Computed values

With r2SCAN+SOC, we obtain for a sheet of SnO (Pca21) (2 layers) an electron affinity χ of 2.88 eV. When SnO (P4/nmm) is measured, the electron affinity is 3.8 eV (printed film about 4 nm thick, UPS).
Calculations on the point defect Al_Cd in CdNaK2F6 (I4/m, tetragonal) (1 in 4) with r2SCAN+SOC (remark: doubtful: the average over energy may be far from the value at the Fermi level itself, and can even change the other way) yield an average DOS within approximately ±0.4 eV of the Fermi level of 0.475 states/eV per atom.
With HSE06, we obtain for the point defect Ga_In in SnInAg (F-43m, cubic) (1 in 8) (remark: doubtful) an average DOS within approximately ±0.4 eV of the Fermi level of 0.279 states/eV per atom.
With r2SCAN, we obtain for the (100) AlAg surface (P4/mmm, tetragonal) (4.3 Å film) a specific surface energy of 1.03 J/m^2.
Calculations on the point defect Mo_Ru in marcasite-type ruthenium dinitride (1 in 8) with r2SCAN yield an a-axis lattice constant of 4.037 Å, a b of 4.922 Å, a c lattice constant of 2.734 Å, an average distance from the dopant site to its 6 nearest neighbors of 2.123 Å and a relative change in volume per atom of 0.787 %.
Calculations on AgCoY4 (C2/c, monoclinic) with MACE-MPA-0 (machine-learned potential) yield a compression modulus of 47 GPa.
With HSE06, we obtain for the (001) AgSr4 surface (I4/m, tetragonal) (6.0 Å film) (remark: doubtful) an average DOS within approximately ±0.2 eV of the Fermi level of 0.905 states/eV per atom.
With SG4, we obtain for Au4Ag3Sn2 (C2/m) an average DOS within approximately ±0.2 eV of the Fermi level of 0.252 states/eV per atom.